First-principles data

| crystal | space group | system | functional | remark | result |
|---|---|---|---|---|---|
| freestanding polar orthorhombic (Pmn2_1) HfO2 (100) slab with 8 cation layers | - | Miller indices referred to a 3.4 × 5.1 × 3.8 Å cell, 2 H2O adsorbed per 39 Å² surface cell on each side | r2SCAN+rVV10 | not checked against measurements | surface stress along the cell's 5.13 Å edge (positive if tensile) -1.19 N/m; surface stress perpendicular to the cell's 5.13 Å edge (positive if tensile) 2.00 N/m; magnitude of the shear surface stress along the cell's 5.13 Å edge 0.02 N/m |
| H-decorated O vacancy near the interface of amorphous Hf0.5Zr0.5O2 on amorphous SiO2 | - | 0.3 Å into the a-Hf0.5Zr0.5O2 from interface 1 | r²SCAN | one site in one model; a lower structure may be missing; not checked against measurements | passivation reaction energy (negative if exothermic) exchanging atoms with H2 molecules (Fermi level at mid-gap of amorphous Hf0.5Zr0.5O2) -0.63 eV |
| rearranged configuration of clean monoclinic ZrO2(001) after F-for-O substitution (2.8 O nm⁻², 2 F per O) | - | reaction O(surface) + F2(g) → 2 F(surface) + 1/2 O2(g), 1.07 nm² slab cell | HSE06//r2SCAN+rVV10 | not checked against measurements | mean reaction energy (from zero up to this coverage) -5.70 eV |
| beta-gallium sesquioxide | #12 | Ga-site Sr (Sr_{Ga}), at the Ga site with 6 O neighbors (average distance 2.00 Å), spin moment 1 μB in the +2 charge state and 2 μB in the +1 charge state | HISS | the same atoms are lower as another defect; the spin is unsure; may be a broken-symmetry spin state; the carrier's state changes on the way, so the curve is extrapolated; such barriers missed their lab check, and real ones can be far lower | Marcus capture barrier (electron capture at charge +2) 2.11 eV |
| amorphous In-Ga-Zn-O (In:Ga:Zn = 1:3:6) | - | O atom (bonded to 2 Ga and 1 Zn; 2.80 Å from the defect) at an O vacancy holding one H (charge -1; as H on metal; the missing O was bonded to 1 Ga and 3 Zn; nearest metals Zn at 1.7 Å, Ga at 1.8 Å, Zn at 2.1 Å, Zn at 2.1 Å and Ga at 3.4 Å) | LAK on r2SCAN geometries | such values missed their lab check; a learned potential made the glass; it may ionize in a larger cell; metals trap two of the electrons, and in HSE06 such forms are almost never as stable as charge +1 | quadrupole coupling C_Q of ¹⁷O 4.85 MHz |
| clean GaAs(001) with α-type c(4×4) reconstruction | - | reaction GaCl(g) → GaCl* (adsorption of a growth species), in-plane supercell area 1.28 nm² | rev-vdW-DF2//r2SCAN+rVV10 | not checked against measurements; a bond of the slab itself opens | adsorption energy (negative if bound) -1.07 eV |
| an extra C atom in amorphous Ta50N32O18 | - | in one cell, at the highest saddle of the easiest endless path, with nearby atoms Ta 2.02, Ta 2.03, Ta 2.16, Ta 2.20 Å away | r²SCAN | a learned potential made the glass; no mode is imaginary here, as the unstable one also moves the host | vibrational frequency of C in the fixed host (lowest of three modes) 226 cm⁻¹; vibrational frequency of C in the fixed host (middle of three modes) 636 cm⁻¹; vibrational frequency of C in the fixed host (highest of three modes) 892 cm⁻¹ |
| amorphous InGaO_x (In/Ga = 1/2) | - | O atom (bonded to 1 In and 2 Ga; 3.66 Å from the defect) at interstitial H (charge +1; as a hydroxyl; nearest metals Ga at 2.3 Å, In at 2.6 Å, In at 2.6 Å, Ga at 2.7 Å and Ga at 2.7 Å) | LAK on r2SCAN geometries | such values missed their lab check; a learned potential made the glass | quadrupole coupling C_Q of ¹⁷O 4.55 MHz |
| MFM capacitor at V = 0 (film: Pca21 Hf0.5Zr0.5O2 (001), both electrodes: RuO2 (100) with O termination) | - | 8 cation planes thick, ordered alloy, rutile RuO2 strained to fit the film, abrupt single-domain model, polarization counted from cubic fluorite, with 1 O added for each outermost cation at its top interface, polarized away from the top interface, at the interface that the polarization points toward | r2SCAN+rVV10 | not checked against measurements; the film reconstructed here | distance from the film's outermost cations to the electrode's first plane 1.52 Å; buckling of the electrode's first plane 0.53 Å; Bader charge of the nearer half of the electrode -2.14 e/nm²; mean Bader charge of the film's outermost O -1.14 e; greatest height of the film's O beyond its outermost cations 1.28 Å |
| amorphous Y2O3 | - | reaction Y-O + H2 → Y-H + H-O of one molecule with one Y-O bond, at one 2.32 Å bond picked for a low transition state, with the attacked Y bonded to 6 O, and the leaving O to 3 Y at angles of 96° and 131° to the bond | transition-state theory on r2SCAN+rVV10 | not checked against measurements; a learned potential made the glass; other bonds change too; the search is unsure in glasses with a metal; includes the molecule's move from another atom, where it may react more easily; no tunnelling or back reaction | log10 of the rate constant in s⁻¹ (once the molecule is beside the bond, 400 °C) 12.4; log10 of the rate constant in s⁻¹ (once the molecule is beside the bond, 900 °C) 12.5 |
| the reaction Ir(CH2CHCHCH2)(Cp)* → Ir(cyclo[CCHCHCHCH])(CH2CHCHCH2)* + H* on Ir(111) precovered with 7.4 O per nm² | - | 1.61 nm² cell | RPBE//rev-vdW-DF2 | any barrier to entering the layer is left out | energy of the transition state relative to the gas-phase reactant 1.00 eV |
| Mg-doped GaP (F-43m, 6.25% of Ga sites substituted, 1.5×10²¹ cm⁻³) | - | neutral dopants in a periodic supercell, undoped r2SCAN lattice parameters, without SOC | LAK on r2SCAN geometries | not checked against measurements | shift of the valence band edge on doping (aligned at the host's cores) 0.103 eV; spectral weight kept by the valence band edge 96 %; share of the valence band edge on Mg 0.8 %; shift of the conduction band edge on doping (aligned at the host's cores) 0.116 eV; spectral weight kept by the conduction band edge 96 %; share of the conduction band edge on Mg 0.7 % |
| Al3Ni2 | #164 | Al-site Ir (Ir_{Al}), most stable of the symmetry-inequivalent sites, chemical-potential limits from the pure elements or the onset of spontaneous vacancies, other compounds neglected | PBEsol on r2SCAN geometries | not checked against measurements | solution energy (Ni-rich, Ir from bulk Ir) 0.29 eV; solution energy (Al-rich, Ir from bulk Ir) 1.32 eV |
| antiferrodistortive strontium titanium trioxide | - | Ti-site vanadium, charge 0, spin 1/2, about C1 symmetry, nucleus: O with 1 V at 1.94 Å, 1 Ti at 1.95 Å and 2 Sr at 2.64 to 2.67 Å, 1.94 Å from the atom with the most spin | HSE06 | some of the distortion may be the host's own | principal ¹⁷O hyperfine value (smallest in size) 6.18 MHz; principal ¹⁷O hyperfine value (middle in size) -6.85 MHz; principal ¹⁷O hyperfine value (largest in size) 8.07 MHz; core-polarization part of the isotropic ¹⁷O hyperfine coupling 1.66 MHz |
| HfO2/Si(001) interface | - | O atom (bonded to 3 Hf at 2.00 to 2.17 Å; 2.4 Å from the defect's centre; 7.1 Å into the amorphous HfO2 from the other interface) at an O vacancy (charge 0; 6.6 Å into the amorphous HfO2 from the interface) in a stack | HSE06 ΔSCF | atoms' shifts narrowly missed their lab check; one small model of the interface | core-level O 1s binding-energy shift (relative to the mean line inside the amorphous HfO2 without the defect) -0.18 eV |
| hydrogenated amorphous silicon carbide (SiC:H) with 42% H (modelled as Si40C44H60) | - | reaction Si-Si + CH3OH → Si-OCH3 + H-Si of one molecule with one Si-Si bond, at one 2.47 Å bond picked as typical, with the attacked Si bonded to 3 C and 1 Si, and the leaving Si to 3 C and 1 Si at angles of 94°, 119° and 126° to the bond, in the product | r2SCAN+rVV10 | the glass is a bond-switching model | distance from the attacked Si to the leaving Si 3.57 Å; distance from the attacked Si to the molecule's O 1.68 Å; distance from the molecule's O to the transferred H 2.20 Å; distance from the leaving Si to the transferred H 1.49 Å |
| cubic zinc telluride | - | Zn-site Nb (Nb_{Zn}) | HSE06 | - | distance from the Nb atom to its nearest neighbour, Te (charge +1) 2.72 Å; displacement of the Nb atom from the lattice site (charge +1) 0.09 Å; distance from the Nb atom to its nearest neighbour, Te (charge -2) 2.60 Å; displacement of the Nb atom from the lattice site (charge -2) 0.83 Å |
| amorphous GaZnO_x (Ga/Zn = 2/1) | - | O atom (bonded to 2 Ga and 1 Zn; to 2 Ga and 2 Zn without the defect; 1.79 Å from the defect) at an O vacancy (charge 0; the missing O was bonded to 3 Ga; nearest metals Ga at 1.4 Å, Ga at 2.2 Å, Ga at 2.8 Å, Zn at 3.3 Å and Ga at 3.3 Å) | r²SCAN | such values missed their lab check; a learned potential made the glass | quadrupole coupling C_Q of ¹⁷O 5.08 MHz; field-gradient asymmetry η 0.62 |
| alpha-quartz germanium(IV) oxide | - | pair made of Ge-site Al and Ge-site Y (Al_{Ge}–Y_{Ge}), ground-state structure at each charge state q | HSE06 | not checked against measurements | relaxation volume (charge -1, Fermi level at the valence band top) 28.2 Å³; relaxation volume (charge -1, Fermi level at the conduction band bottom) 19.2 Å³ |
| reaction MoH2Cp2* → MoH2(cyclo[CCHCHCHCH])(Cp)* + H* on Mo(321) precovered with 1.8 (Cp) per nm² | - | slab cell with a surface area of 1.67 nm² | harmonic transition-state theory on rev-vdW-DF2 | this method missed its lab check on clean surfaces' barriers; any barrier to entering the layer is left out; may be too fast, as any rise to the separated fragments isn't counted | log10 of the reaction probability per collision from the gas (300 °C, if the layer doesn't block it) 0.0 |
| B/Ta co-substituted anatase TiO2 with 1 B and 1 Ta on the Ti sublattice per 16 f.u. | - | most favorable arrangement found, no external stress | HSE06 on r2SCAN+rVV10 geometries | the same calculation in r2SCAN+rVV10 missed its lab check; the rutile cell can't hold a distortion that may lower it; these methods wrongly put other TiO2 phases below rutile | energy relative to the rutile phase -66.3 meV per formula unit |
| reaction Mo((CH3)3CN)2(N(CH3)2)2* → Mo((CH3)3CN)2(N(CH3)2)* + N(CH3)2* on Si-terminated tetragonal MoSi2(112) precovered with 4.8 CH3 per nm² | - | slab cell with a surface area of 1.65 nm² | optB88-vdW//rev-vdW-DF2 | the same calculation in rev-vdW-DF2 missed its lab check on clean surfaces' barriers; the surface itself rearranges; the layer rearranges into a higher form than its reference, and a lower one may exist | activation barrier from the adsorbed reactant 1.81 eV; energy of the transition state relative to the gas-phase reactant 0.95 eV |
| elemental silicon | #194 | hexagonal-diamond structure, in tension along [0001], other stresses relaxed | PBEsol | - | true tensile stress (at 15% tensile strain) 19.8 GPa; true tensile stress (at 17.5% tensile strain) 20.4 GPa; true tensile stress (at 20% tensile strain) 20.4 GPa; true tensile stress (at 22.5% tensile strain) 19.8 GPa |
| Ge(100)-(2×1), with one H on each dimer atom | - | reaction Ge-H* + TiCl4 → Ge-Cl* + TiHCl3 (ligand's swap with surface hydrogen), 1.28 nm² cell | HSE06-D3(BJ)//r2SCAN+rVV10 | not checked against measurements | activation barrier (from the adsorbed state) 1.07 eV; transition-state energy (relative to the separated reactants) 0.43 eV; reverse barrier (from the adsorbed products) 0.11 eV; overall barrier (largest rise from any state to a later one, desorption included) 1.64 eV |
| amorphous In-Ga-Zn-O (In:Ga:Zn = 2:3:1) | - | O atom (bonded to 2 In and 1 Ga; 3.51 Å from the defect) at interstitial H (charge -1; as a hydroxyl; nearest metals Ga at 2.5 Å, In at 2.6 Å, In at 2.7 Å, In at 3.0 Å and In at 3.2 Å) | HSE06 on r2SCAN geometries | such values missed their lab check; a learned potential made the glass; it may ionize in a larger cell; metals trap two of the electrons, and in HSE06 such forms are almost never as stable as charge +1 | quadrupole coupling C_Q of ¹⁷O 5.62 MHz |
| second intermediate in the aqueous cleavage of the Si-N bond of Si(NH2)F2-NHSiH3 (a cluster model of silicon nitride) by HO2⁻ (keeping its O-O bond) | - | 3 further explicit waters, etchant at 1 mol/L, associative path; at this point: adduct | ωB97M-V/SMD//B3LYP-D4 | - | Si-N Wiberg bond order (bond to the leaving group) 0.74; intrinsic atomic orbital charge on the central Si 1.89 e; intrinsic atomic orbital charge on the leaving N -1.19 e; Si-O Wiberg bond order (new bond) 0.73 |
| supported Mg_2 cluster on bare β-phase Si3N4(0001) | - | energetically best mounded or standing shape | r2SCAN+rVV10 | the surface is metastable, as it has a lower form | shortest Mg-Mg distance within the cluster 2.96 Å; shortest distance to a surface N atom 2.17 Å; net Bader charge on the cluster 1.70 e; net Hirshfeld spin moment on the cluster 0.0 μB; adhesion energy against the free cluster frozen in this shape (positive if bound) 3.55 eV |
| adsorbed CH2OH → adsorbed HCHO + adsorbed H on η2-CuAl(001) with Al/Cu termination, lattice axes labelled so that b < c < a | - | - | rev-vdW-DF2 | - | O-H distance in the transition state (breaking bond) 1.45 Å; magnitude of the transition state's imaginary frequency (rigid slab) 1147 cm-1; net Bader charge on the adsorbate in the transition state -1.56 e; zero-point correction to the forward barrier -0.21 eV |
| CH3N/Pt(111) adsorption system | - | - | rev-vdW-DF2 | - | shortest bond from adsorbate N to surface Pt 2.01 Å; C-H bond length within the adsorbate 1.10 Å; C-N bond length within the adsorbate 1.46 Å |
| wurtzite gallium mononitride | - | pair made of Ga-site Mn and H in an interstitial position (Mn_{Ga}–H_{i}), total spin moment of 3 μB in the +2 charge state and 4 μB in the +1 charge state | r²SCAN | the pair isn't bound at some charges | mass-weighted displacement ΔQ between the charge states (+2/+1) 1.68 amu^½ Å; largest displacement of an atom between the charge states (+2/+1) 0.13 Å |
| low-cristobalite SiO2(101) (NH2 coverage: 4.9 nm⁻²) | - | band of the rock of CH3 bonded to C (mixed with the C-C stretch of CH3 bonded to C; the 2nd highest in wavenumber of 3 such; 3 modes per cell) at the reacting site after the step N-H* + Hf(NEtMe)4 → N-Hf(NEtMe)3* + HNEtMe, 1.6 nm² per periodic cell | r2SCAN+rVV10 | such values missed their lab check in r2SCAN+rVV10; one of several forms of this termination; the product may have lower forms | harmonic wavenumber of the band's lowest mode 1059 cm-1; harmonic wavenumber of the band's highest mode 1084 cm-1; harmonic wavenumber (as seen by a field normal to the surface) 1061 cm-1; harmonic wavenumber (as seen by a field parallel to the surface) 1074 cm-1 |
| gaseous Ru(CO)3(py) | - | name: tricarbonyl(pyridine)ruthenium | G0W0@ωB97X-D3(BJ)//ωB97X-D3(BJ) | not checked against measurements | binding energy of occupied level 7 (counted from the highest, with levels of like energy grouped) 13.7 eV; binding energy of occupied level 8 (counted from the highest, with levels of like energy grouped) 13.8 eV; binding energy of occupied level 9 (counted from the highest, with levels of like energy grouped) 14.5 eV; binding energy of occupied level 10 (counted from the highest, with levels of like energy grouped) 14.7 eV; binding energy of occupied level 11 (counted from the highest, with levels of like energy grouped) 15.0 eV; binding energy of occupied level 12 (counted from the highest, with levels of like energy grouped) 15.0 eV |